Calculated properties

r2SCAN predicts that ordered Hf0.25Zr0.75S2 [P-4m2, No. 115] has an electron band mass of 0.23 m₀.
r2SCAN gives TiSiC2 [R3m, No. 160] (under biaxial strain of +1.5% in the (0001) plane, other dimensions fixed) a calculated smallest valence-to-conduction band gap at the same k-point of 1.689 eV.
PBE gives KGaSe2 [I-42d] a formation energy of -0.94 eV atom⁻¹.
PBEsol predicts that FePt3 [P4/mmm, No. 123] (under biaxial strain of +1.5% in the (001) plane, other dimensions fixed) has a ⟨d_NN⟩ of 2.740 Å, a distance from iron to the closest atom in its first coordination shell of 2.740 Å and a distance from Fe to its farthest first-shell neighbor of 2.775 Å.